LaCoPtSi2 in P4/nmm by r2SCAN+rVV10 → magnetic moment per atom 0.13 μB/atom
ErNiSb in F-43m, #216, with the lattice vectors of ErNiBi by PBEsol+U+SOC → magnetic moment per atom 0.95 μB/atom